Compound & Case & Method & Remark & Saddle-point energy with respect to the gaseous reactant [eV] \\
\hline
the reaction HCHO* → CH2* + O* on Mo(110) precovered with 6.2 I per nm² & 1.12 nm² cell & rev-vdW-DF2 & this method missed its lab check on clean surfaces' barriers; any barrier to entering the layer is left out & -1.04 \\
the reaction CH3CH2OH* → CH2CH2OH* + H* on Ru(0001) precovered with 9.8 CO per nm² & 1.02 nm² cell & rev-vdW-DF2 & this method missed its lab check on clean surfaces' barriers; any barrier to entering the layer is left out & 0.00 \\
conversion of surface-bound CH$_{3}$CH$_{2}$OH to surface-bound CH$_{2}$CH$_{2}$OH and one H adatom on Rh(111) with acac preadsorbed at an areal density of 1.9 nm⁻² & 1.57 nm² cell, acac: acetylacetonate & optB88-vdW//rev-vdW-DF2 & the same calculation in rev-vdW-DF2 missed its lab check on clean surfaces' barriers; any barrier to entering the layer is left out & -0.18 \\
conversion of surface-bound HCOOH to surface-bound COOH and one H adatom on Ir(211) with acac preadsorbed at an areal density of 1.6 nm⁻² & 1.82 nm² cell, acac: acetylacetonate & optB88-vdW//rev-vdW-DF2 & the same calculation in rev-vdW-DF2 missed its lab check on clean surfaces' barriers; the layer has a lower arrangement that the search missed; counts from the reactant's rearranged layer; the top may be too high, as its layer is in a higher form than the reactant's; the search may have missed a lower arrangement of the layer; any barrier to entering the layer is left out & -0.72 \\